DFT results

At the PBE level, Zn₄MgSeTe₄ (Imm2, orthorhombic) (uniaxial [001] strain of +2.4%) shows a lattice constant a of 4.318 Å, a lattice constant b of 4.320 Å, a lattice constant c of 31.54 Å, a density of 4.940 g/cm³, a mean distance to the nearest neighbour of 2.652 Å and a shortest distance from Mg to its first shell of neighbours of 2.794 Å. At the PBE level, VTaN₂ (P6̄, hexagonal) (under 6 GPa) shows a lattice constant a of 5.049 Å, a lattice constant c of 5.606 Å, a density of 10.46 g/cm³, a mean distance to the nearest neighbour of 2.007 Å, a shortest distance from V to its first shell of neighbours of 1.920 Å and a longest distance from V to its first shell of neighbours of 2.073 Å. According to PBE, LiNaS₂ (P6₃/mmc, hexagonal) (+2.25% (0001) biaxial strain) has a lattice constant a of 4.275 Å, a lattice constant c of 10.41 Å, a density of 1.896 g/cm³, a mean distance to the nearest neighbour of 2.473 Å, a shortest distance from Li to its first shell of neighbours of 2.692 Å and a longest distance from Li to its first shell of neighbours of 2.692 Å. At the PBEsol level, WRuCN (P6̄m2, hexagonal) (under 6 GPa) shows a lattice constant a of 2.856 Å, a lattice constant c of 11.15 Å, a density of 13.11 g/cm³, a mean distance to the nearest neighbour of 2.132 Å, a shortest distance from W to its first shell of neighbours of 2.109 Å and a longest distance from W to its first shell of neighbours of 2.168 Å.